Computed values

A neutral zirconium-on-tantalum antisite defect (Zr_Ta) in Ge2HfTa2Zr (space group No. 107) (supercell of 30 atoms) was studied in DFT-r2SCAN, where its average nearest-neighbor outward relaxation at the defect site equals 0.038 angstrom and its maximum host-atom displacement equals 0.058 angstrom.
Within DFT-r2SCAN, a neutral vacancy on the oxygen sublattice (V_O) (next to 2 Ti) in NbO9Sr3Ti2 (space group No. 164) (supercell of 30 atoms) is found to have an average nearest-neighbor outward relaxation at the defect site of 0.037 angstrom and a maximum host-atom displacement of 0.190 angstrom.
Within r2SCAN+rVV10, a neutral copper-on-chromium antisite defect (Cu_Cr) in CrCu2Se4 (space group No. 121) (supercell of 35 atoms) is found to have an average nearest-neighbor outward relaxation at the defect site of 0.068 angstrom and a maximum host-atom displacement of 0.118 angstrom.
A neutral vacancy on the silicon sublattice (V_Si) (site 2 of 3) in LaSi3Sr (space group No. 63) (supercell of 30 atoms) was studied in DFT-r2SCAN, where its average nearest-neighbor outward relaxation at the defect site equals -0.208 angstrom and its maximum host-atom displacement equals 0.229 angstrom.